First-principles data

With r²SCAN+D3(BJ), we obtain for a slab model of the (100) surface of Hf₂Pd (thickness ≈ 8 Å, Hg substituted for the outermost Pd) a density of states within about 0.2 eV of the Fermi energy of 0.974 states/eV per atom. With r²SCAN, we obtain for the (11-20) surface of Ni2PAs [P-6m2] (8.7 Å film) a density of states within about 0.2 eV of the Fermi energy of 0.486 states/eV per atom. With GGA-PBEsol, we obtain for CrB-type YbSi (001) (3.8 Å thin film) (remark: doubtful) a surface energy σ of 1.1 J m-2. With LDA, we obtain for AlGaO₃ (112̄0) [R3c] (4.9 Å thin film) a surface energy σ of 2.0 J m-2. With GGA-PBE, we obtain for ScPb₂NbO₆ [Pmm2] a cell volume per atom of 15 A^3/atom. Calculations on Si₅C [I4̄m2] with PBE+D3 yield a density of states within about 0.2 eV of the Fermi energy of 0.051 states/eV per atom. Calculations on Al₂B₄P₅N [Cm] with PET-MAD-S 1.6 (machine-learned potential) yield an E_f of -0.5 eV atom⁻¹. With GGA-PBEsol, we obtain for Cd₅SeTe₄ (010) [R3m] (6.8 Å thin film) a mean distance to the closest neighbouring atom of 2.710 Å, a slab thickness between the outermost nuclei of 4.998 Å and a minimum distance between any two atoms of 2.572 Å. With PET-OMAD-S (machine-learned potential), we obtain for GaAl₅As₅P [Pm] a cell volume per atom of 22 A^3/atom. Calculations on GaAlSb₂ (112̄0) [R3m] (8.8 Å thin film) with r²SCAN yield a calculated E_g (direct) of 1.262 eV. Calculations on Zn₂NCl [P3m1] with r²SCAN+D3(BJ) (remark: doubtful: the gap is so narrow that the bands may be inverted) yield an effective mass of electrons of 0.10 mₑ. With GGA-PBEsol, we obtain for Hg₃SeTe₂ (112̄0) [P3m1] (9.1 Å thin film) a VBM depth below vacuum of 5.0 eV.